* F1 O1 Y1 in P2$_1$/c, missing F atom (VF): r2SCAN with HSE06 band edges (remark: further charges may be stable) no. of unpaired electrons for defect charge +1 0.00, no. of unpaired electrons for defect charge 0 1, no. of unpaired electrons for defect charge -1 0.00
* huanzalaite (MgWO$_4$), W-on-Mg antisite defect (WMg): r2SCAN with HSE06 band edges (remark: further charges may be stable) no. of unpaired electrons for defect charge +4 0.00, no. of unpaired electrons for defect charge +3 1, no. of unpaired electrons for defect charge +2 2, no. of unpaired electrons for defect charge +1 3, no. of unpaired electrons for defect charge 0 2
* beta-Li$_3$TaO$_4$ in C2/c, N replacing O (NO), frac. coords [0.17, 0.38, 0.86], Wyckoff symbol 8f: r2SCAN with HSE06 band edges no. of unpaired electrons for defect charge +3 0.00, no. of unpaired electrons for defect charge +2 1, no. of unpaired electrons for defect charge +1 0.00, no. of unpaired electrons for defect charge 0 1, no. of unpaired electrons for defect charge -1 0.00
* Ca4 N2 Pd1 in Cmcm, P replacing N (PN): r2SCAN with HSE06 band edges no. of unpaired electrons for defect charge +1 1, no. of unpaired electrons for defect charge 0 0.00
* Al1 Au1 Te2 in Ibam, Te-on-Al antisite defect (TeAl): r2SCAN+rVV10 with HSE06 band edges no. of unpaired electrons for defect charge +1 0.00, no. of unpaired electrons for defect charge 0 1, no. of unpaired electrons for defect charge -1 0.00
* Rb2 Sc1 Tb1 Te4 in P2/m, missing Te atom (VTe), 2n site at (0.28, 0.5, 0.31): r2SCAN+rVV10 with HSE06 band edges (remark: further charges may be stable) no. of unpaired electrons for defect charge +2 0.00, no. of unpaired electrons for defect charge +1 1
* Sc2S3 in Fddd, interstitial Sc: r2SCAN with HSE06 band edges (remark: further charges may be stable) no. of unpaired electrons for defect charge +3 0.00, no. of unpaired electrons for defect charge +2 1
* double perovskite Ba$_2$CaTeO$_6$, Li replacing Ca (LiCa): r2SCAN with HSE06 band edges (remark: further charges may be stable) no. of unpaired electrons for defect charge 0 1, no. of unpaired electrons for defect charge -1 0.00
* F3 In1 in R$\bar{3}$c, In self-interstitial (In$_{\mathrm{i}}$): r2SCAN with HSE06 band edges (remark: further charges may be stable) no. of unpaired electrons for defect charge +3 0.00, no. of unpaired electrons for defect charge +2 1, no. of unpaired electrons for defect charge +1 0.00
* ordered Ga$_{0.875}$Al$_{0.125}$As in F$\bar{4}$3m, As-on-Ga antisite defect (AsGa), Wyckoff site 4a, x = 0, y = 0, z = 0: r2SCAN with HSE06 band edges (remark: further charges may be stable) no. of unpaired electrons for defect charge +2 0.00, no. of unpaired electrons for defect charge +1 1, no. of unpaired electrons for defect charge 0 0.00
* S1 Zn1 in P3m1, S-on-Zn antisite defect (SZn), 1b site (1/3, 2/3, 0.13): r2SCAN with HSE06 band edges no. of unpaired electrons for defect charge +2 0.00, no. of unpaired electrons for defect charge +1 1, no. of unpaired electrons for defect charge 0 0.00, no. of unpaired electrons for defect charge -1 1, no. of unpaired electrons for defect charge -2 0.00
* In1 Se3 in P1, O replacing Se (OSe), Wyckoff site 1a, x = 0.56, y = 0.9, z = 0.86: r2SCAN+rVV10 with HSE06 band edges (remark: further charges may be stable) no. of unpaired electrons for defect charge +1 1, no. of unpaired electrons for defect charge 0 0.00, no. of unpaired electrons for defect charge -2 0.00